DD-RSH-CAM gives CBr3F (tribromofluoromethane) in Pnma a calculated band gap of 6.63 eV.
r²SCAN gives Si2BGe in C2/m (fixed Si2CGe cell) (remark: doubtful: a label or description may not fit the structure that was computed) a calculated band gap of 0.00 eV.
HSE gives Zr4O2SbS in P-6m2 (shear strain of +2.25% between the [0001] and [1-100] directions) a calculated band gap of 0.00 eV.
HSE gives InScN2 in P-3m1 (P-3m1 ordered phase, 50% dissimilar pairs) a calculated band gap of 2.10 eV.
HSE03 predicts that K2SnI6 in P2_1/c has a calculated band gap of 1.49 eV.
mBJ gives V2CoIrSi2 in P-4m2 a calculated band gap of 0.54 eV.
TASK predicts that Cs2CAs2 in I4/mmm has a calculated band gap of 2.30 eV.
LDA predicts that SrNiCuAu in Pm (-0.5% (100) biaxial strain) has a calculated band gap of 0.00 eV.
Experiment gives unstrained C (phase not stated) a band gap of 5.4 eV. HSEsol predicts that rhombohedral graphite (carbon) ([11-20] axis strained uniaxially by +1.5%) has a calculated band gap of 0.00 eV.
TM predicts that Mo3NbCN3 in Amm2 (fixed Zr3NbCN3 cell) has a calculated band gap of 0.00 eV.
GGA-PBEsol gives Ag9Au in Pmmm a calculated band gap of 0.00 eV.
HSE gives MoNiAg2Al6 in Amm2 a calculated band gap of 0.00 eV.
PBEsol+DMFT predicts that MgZrRhIn in F-43m has a calculated band gap of 0.27 eV.
evGW@r2SCAN predicts that tetragonal potassium niobate (shear strain of +1.8% between the [110] and [001] directions) has a calculated band gap of 4.03 eV.
HSE gives TaNbPt8 in Cmmm a calculated band gap of 0.00 eV.
r²SCAN predicts that K3SiBr7 in P4/mbm has a calculated band gap of 2.29 eV.